First-principles data

Compound; System; Functional; Remark; Mean ICOHP per Cl–Sn bond, added Cl with 1 Sn neighbours [eV]; ICOBI bond index of the Cl–Sn bonds, averaged over added Cl with Sn coordination number 1
initially clean rutile SnO₂(110) with 4.7 adsorbed HCl molecules per nm²; A = 1.29 nm² per surface cell; r2SCAN+rVV10; "from a provisional projection; sensitive to the slab's thickness"; -5.00; 0.66